## amorphous In-Zn oxide (In:Zn = 5:1), In atom (bonded to 6 O; 3.88 Å from the defect) at an O vacancy holding one H (charge +1; as H on metal; the missing O was bonded to 4 In and 1 Zn; nearest metals Zn at 1.9 Å, In at 2.4 Å, In at 2.6 Å, In at 2.8 Å and In at 2.8 Å)
r2SCAN results
remark: not checked against measurements; a learned potential made the glass; without the cell's charged background, about 0.2 eV higher per unit of positive charge; with the core hole its sign may differ
In 1s binding energy shift in the initial-state approximation, relative to the In mean in the pristine film: 0.25 eV
In 1s binding energy shift in the initial-state approximation, relative to the same atom without the defect: 0.12 eV

## HCl-covered Si(100), 6.8 molecules/nm² adsorbed on the clean p(2×2) buckled-dimer reconstruction, 1.18 nm² cell
r2SCAN+rVV10 results
remark: a rebuilt layer, which a real surface needn't reach
average Bader charge before modification on lifted surface Si bonded to 3 added Cl: 0.32 e
Si–Si distance prior to modification, averaged over the intact back bonds of a lifted surface Si that ends up bound to 3 added Cl: 2.338 Å
final (post-modification) average length of the surviving Si–Si back bonds of a lifted surface Si that has gained 3 Cl from the added atoms: 2.342 Å

## adsorbate-free W(110) against non-crystalline Si3N4 with 4.3 NH2 and 4.3 NH per square nanometre, initial uptake of tetrakis(dimethylamido)hafnium after the inhibitor trimethoxy(phenyl)silane (100 Pa; a layer with a one-molecule gap in each cell wherever it stays), precursor at 10 Pa
transition-state theory on rev-vdW-DF2//r2SCAN+rVV10 (no better than guessing on published processes) results
remark: this method missed its lab check on sticking probabilities; first steps on ideal surfaces, not a film's selectivity; one patch of a glass that a learned potential made; the slab has a lower form; this approach missed its lab check on selectivity; uptake on W(110) may be too high
log10 of the W(110)/Si3N4 uptake rate ratio at 150 °C: 3.5
log10 of the W(110)/Si3N4 uptake rate ratio at 250 °C: 4.9
log10 of the W(110)/Si3N4 uptake rate ratio at 350 °C: 5.8

## gaseous Se(NH2)(NEtMe), name: amido(ethylmethylamido)selenium
r2SCAN-D4//ωB97X-D3(BJ) results
remark: not checked against measurements; the ion is at best metastable
IE_ad: 7.05 eV
adiabatic electron affinity EA_ad (anion fragments into a weakly bound complex): 0.16 eV
vertical detachment energy of the anion (weakly bound fragments): 2.12 eV

## methylated amorphous SiO2 as a model for SiOCH, with 2.8 Si–CH3 nm⁻² and 1.4 OH nm⁻², reaction MeSH → SMe* + H* (by S-H scission, opening one of the surface's Si-O bonds; MeSH = methanethiol), 1.45 nm² cell
r2SCAN+rVV10 results
remark: one patch of a glass that a learned potential made; the slab may have a lower form
dTS(H–O) of the bond formed in the reaction: 1.28 Å
dTS(S–Si) of the bond formed in the reaction: 2.32 Å
S–H separation at the saddle point for the bond that breaks: 1.58 Å
O–Si separation at the saddle point for the bond that breaks: 1.83 Å
lower bound for the imaginary normal-mode frequency of the first-order saddle point: 1119 1/cm

## Mg-substituted m-phase ZrO2 (P21/c) with a Mg cation fraction of 6.25% and a compensating O-vacancy fraction of 3.12%, clamped to the polar phase's (001) plane at -2% biaxial strain, in its own lowest orientation, one quasi-random Zr30Mg2O62 cell
r2SCAN results
remark: not checked against measurements
mean static dielectric constant at fixed strain: 18.3
out-of-plane static dielectric constant (constant strain, long axis parallel to the film normal, twofold axis perpendicular to it): 16.2
mean electronic dielectric constant: 4.72
lowest eigenvalue of the clamped static dielectric tensor: 16.1
intermediate principal value of the clamped static dielectric tensor: 19.3
largest principal low-frequency dielectric constant, clamped (fixed strain): 19.6

## Ti substituting for Ta in amorphous Ru37Ta37N26, mean over sites
RPBE on r2SCAN geometries results
remark: not checked against measurements; a learned potential made the glass; only 2 sites gave a value
substitutional energy with respect to bulk titanium and bulk tantalum: -0.63 eV

## a-InGaZnO4 obtained at a quenching rate of 270 K ps⁻¹, O atom (of a hydroxyl; neighbours Ga at 1.90 Å (which has 4 O), In at 2.30 Å (6 O); H at 0.971 Å; 0.97 Å from the defect) at interstitial H (charge -1; as a hydroxyl; nearest metals Ga at 2.4 Å, In at 2.6 Å, In at 2.6 Å, Zn at 3.0 Å and Ga at 3.2 Å)
LAK ΔSCF on r2SCAN geometries results
remark: a learned potential made the glass; it may ionize in a larger cell; metals trap two of the electrons, and in HSE06 such forms are almost never as stable as charge +1; includes a lasting rearrangement of the glass; without the cell's charged background, about 0.2 eV higher per unit of positive charge
O 1s BE shift vs. mean O BE of the defect-free film: 1.68 eV

## neutral Kr atom interacting with a neutral Hf atom in vacuum, lowest electronic state found, spin-unrestricted
scalar-relativistic MP2 results
remark: unlike r2SCAN's
number of excess majority-spin electrons at a distance of 1.1 Å: 0.00
number of excess majority-spin electrons at a distance of 1.2 Å: 2
number of excess majority-spin electrons at a distance of 1.3 Å: 2
number of excess majority-spin electrons at a distance of 1.4 Å: 2
number of excess majority-spin electrons at a distance of 1.5 Å: 2
number of excess majority-spin electrons at a distance of 1.6 Å: 2

## gaseous SiCl3(NEt2), name: trichloro(diethylamino)silane
ωB97X-D3(BJ) results
shortest Si–Cl bond length (central atom to ligand): 2.031 Å
largest Si–Cl separation between centre and ligand: 2.044 Å
Si–N interatomic distance: 1.679 Å
smallest Cl–Si–Cl bond angle: 105 °
∠(Cl–Si–Cl)_max: 109 °
smallest Cl–Si–N bond angle: 110 °

## coherently strained Os on Cu(110)
rev-vdW-DF2 results
remark: the same calculation in r2SCAN+rVV10 missed its lab check on wetting
energy per atom to add ML 3, referenced to strain-free bulk metal: 0.87 eV

## S at the Σ5 (001) twist grain boundary in bcc Mo, 1.01 solute atoms per nm²
PBEsol results
remark: the same calculation in r2SCAN missed its lab check
impurity segregation energy at its preferred segregation site, relative to its preferred site in bulk molybdenum (negative if bound): -2.34 eV

## a-In–Ga–Zn–O with cation ratio In:Ga:Zn = 4:2:3, O atom (of a hydroxyl; neighbours Zn at 2.03 Å (which has 4 O), Zn at 2.05 Å (5 O), In at 2.26 Å (5 O); H at 0.979 Å; 0.98 Å from the defect) at interstitial H (charge +1; as a hydroxyl; nearest metals Zn at 2.3 Å, Zn at 2.4 Å, Zn at 2.4 Å, In at 2.5 Å and Ga at 3.0 Å)
r2SCAN ΔSCF results
remark: a learned potential made the glass; without the cell's charged background, about 0.2 eV higher per unit of positive charge
O 1s BE shift vs. mean O BE of the defect-free film: 1.59 eV

## the gas-phase dissociative electron attachment e⁻ + Si(CH2SiMe3)F3 → SiF3⁻ + CH2SiMe3
r2SCAN-D4//ωB97X-D3(BJ) results
remark: not checked against measurements
0 K thermochemical threshold energy: 1.95 eV

## P21/c HfO2 with 12.5% of the cations replaced by Ti, clamped to the polar phase's (001) plane at -2% biaxial strain, in its own lowest orientation, one quasi-random Hf28Ti4O64 cell
LDA results
remark: not checked against measurements
shortest axis of the pseudocubic unit cell: 4.838 Å
second-longest pseudocubic lattice parameter: 5.053 Å
longest pseudocubic lattice parameter: 5.258 Å

## amorphous Ga2O3, O atom (bonded to 3 Ga; 3.38 Å from the defect) at interstitial H (charge +1; as a hydroxyl; nearest metals Ga at 2.3 Å, Ga at 2.3 Å, Ga at 2.8 Å, Ga at 2.8 Å and Ga at 3.2 Å)
HSE06 on r2SCAN geometries results
remark: such values missed their lab check; a learned potential made the glass
electric quadrupole coupling constant C_Q of the O-17 nucleus: 6.18 MHz

## sphalerite-structure Al0.75Sc0.25N:Lu (4.17 at.% of cations), stress-free, one quasi-random Al34Sc12Lu2N48 cell
r2SCAN+rVV10 results
effective coordination number around Al: 4.0
average bond length of Al: 1.911 Å
effective coordination number around Sc: 4.0
average bond length of Sc: 2.069 Å
effective coordination number around Lu: 4.0
average bond length of Lu: 2.140 Å

## the aqueous reaction H2O2 + GeH4 → H2O + GeH3(OH), undissociated molecules at 1 mol/L in pure water, no explicit solvent
r2SCAN-D4/SMD//B3LYP-D4 results
remark: checked against only a few measurements
reaction free energy at 25 °C: -351.1 kJ/mol

## tetragonal AlCuPt2 in #123, r2SCAN structure
HSE06 results
ρ₀λ product along a (constant mean free path approximation): 22.9 ×10⁻¹⁶ Ω m²
(ρ₀λ)_c, constant mean free path: 13.6 ×10⁻¹⁶ Ω m²
ratio λ/⟨σ⟩ of mean free path to direction-averaged conductivity (constant λ): 18.7 ×10⁻¹⁶ Ω m²

## loss of F⁻ from gaseous WF2Cl4⁻ to give WFCl4
ωB97M-V//ωB97X-D3(BJ) results
remark: not checked against measurements; far from the other functionals
dissociation energy at 0 K: 4.86 eV

## CH3CHCH2 adsorbed on the Ru (10-15) facet
rev-vdW-DF2 results
ZPE change on adsorption: -0.01 eV
net Bader charge of the adsorbate: -0.22 e
work function change upon adsorption at one adsorbate per 1.35 nm²: -0.37 eV
highest unscaled harmonic adsorbate frequency ω_max: 3055 1/cm

## homogeneous gas reaction in which SiH2Cl2 and Zn(C2H5)2 swap ligands to yield SiHCl2CH2CH3 and ZnH(C2H5)
r2SCAN-D4//ωB97X-D3(BJ) results
remark: not checked against measurements
ΔH_rxn at 298 K: -43.3 kJ/mol

## hexagonal Y in #194, glide on (0001) with slip vector 1/3[1-100]
RPBE on r2SCAN geometries results
remark: not checked against measurements
γ_usf with in-plane atomic positions held fixed and relaxation along the plane normal: 180 mJ/m²
generalised stacking fault energy at complete slip, with relaxation restricted to the normal direction: 103 mJ/m²

## homogeneous gas reaction in which GeCl4 and Si2H6 swap ligands to yield GeHCl3 and SiH3SiH2Cl
transition-state theory with Eckart tunneling on PW6B95-D3(BJ)//ωB97X-D3(BJ) results
remark: not checked against measurements
log10 rate constant (cm3 molecule-1 s-1, 100 °C, high-P limit): -36.1
log10 rate constant (cm3 molecule-1 s-1, 200 °C, high-P limit): -31.3
log10 rate constant (cm3 molecule-1 s-1, 300 °C, high-P limit): -28.2
log10 rate constant (cm3 molecule-1 s-1, 400 °C, high-P limit): -26.0

## an O vacancy near the interface of amorphous SiO2 on β-Ga2O3(-201), 1.4 Å into the amorphous SiO2 from interface 1, at a site bonded to 2 Si
TASK results
remark: one site in one model; a metastable level in HSE06; not converged with the cell's size; the same calculation in HSE06 missed its lab check
ε(+2/+1) − E_VBM(β-Ga2O3): 2.91 eV

## Lu-substituted m-phase Hf0.5Zr0.5O2 (P21/c) with a Lu cation fraction of 6.25% and a compensating O-vacancy fraction of 1.56%, clamped to the polar phase's (001) plane at +2% biaxial strain, in its own lowest orientation, one quasi-random Hf15Zr15Lu2O63 cell
r2SCAN+rVV10 results
remark: not checked against measurements
shortest axis of the pseudocubic unit cell: 5.147 Å
second-longest pseudocubic lattice parameter: 5.152 Å
longest pseudocubic lattice parameter: 5.360 Å

## interstitial Cu in amorphous GeSe, mean over cells' lowest sites
HSE06 on r2SCAN geometries results
remark: not checked against measurements; a learned potential made the glass
trap level Et − Ev (+/−): 0.67 eV

## gaseous ZrCl2(OH)2, name: dichlorodihydroxozirconium
binary-encounter-Bethe (BEB) theory on Hartree-Fock orbitals with an ωB97M-V threshold results
remark: not checked against measurements; Hartree-Fock's electronic state may differ from DFT's
electron-impact ionization rate constant (Maxwellian EEDF, Te = 2 eV): 1.7e-16 m³/s
electron-impact ionization rate constant (Maxwellian EEDF, Te = 3 eV): 1.8e-15 m³/s
electron-impact ionization rate constant (Maxwellian EEDF, Te = 5 eV): 1.4e-14 m³/s
electron-impact ionization rate constant (Maxwellian EEDF, Te = 10 eV): 8.3e-14 m³/s

## one HCl molecule on freestanding O-doped porous graphene (pore of one missing six-atom ring, 6 substitutional O atoms at the rim)
transition-state theory on RPBE-D3(0) on r2SCAN+rVV10 geometries results
remark: not checked against measurements; rough, by a factor of ten or more; no tunnelling
log10(k/s⁻¹) for crossing the permeation barrier, per pore, from the gas at 1 bar and 25 °C: -9.0
log10(k/s⁻¹) for crossing the permeation barrier, per pore, from the gas at 1 bar and 400 °C: -1.2

## a regular Zn-O bond near the interface of amorphous Al2O3 on amorphous InGa3Zn2O8, 0.5 Å into the amorphous InGa3Zn2O8 from interface 2, total charge 0, reaction: among the atoms of Zn-O + H2O, a step that breaks O-Al, Al-O and O-H and forms In-O, O-Al and O-H
r2SCAN + transition-state theory with a kT/h prefactor results
remark: one path at one site in one model; a more direct path may be much lower; not checked against measurements
common logarithm of the forward rate coefficient in s⁻¹, with zero-point correction, at 125 °C: 7.4
common logarithm of the forward rate coefficient in s⁻¹, with zero-point correction, at 400 °C: 9.9
log10(k_reverse [s⁻¹]) at 125 °C, incl. ZPE: 10.3
log10(k_reverse [s⁻¹]) at 400 °C, incl. ZPE: 11.6

## orthorhombic ordered Hf0.5Zr0.5O2 in #65, carbon substitutional on oxygen, on the 4g site with 1 Hf + 2 Zr neighbours at a mean 2.10 Å
r2SCAN with HSE06 band edges results
E_ZPL (electron capture, initial charge 0): 2.67 eV
Franck–Condon relaxation energy on electron trapping by the 0 charge state: 0.91 eV
average phonon energy for electron capture in charge state 0: 58 meV
lower bound on the Huang–Rhys factor S for electron capture in charge state 0: 15.6
configuration-coordinate crossing-point barrier for electron capture by the 0 charge state: 0.86 eV
luminescence band width at 300 K for capture of an electron by the defect with charge 0: 0.60 eV

## α-Si3N4 in #159, gadolinium substitutional on silicon, on the 6c site with 4 N neighbours at a mean 1.74 Å, with the pure elements as reservoirs
HSE06 results
remark: the guest's 4f shell is frozen; not checked against measurements
ΔHf (EF = E_VBM + Eg/2): 2.08 eV
energetically most favorable charge state, Fermi level halfway between VBM and CBM: -1 e
defect formation energy at the valence band maximum (q = +1): 1.47 eV
defect formation energy at the valence band maximum (q = -1): 5.15 eV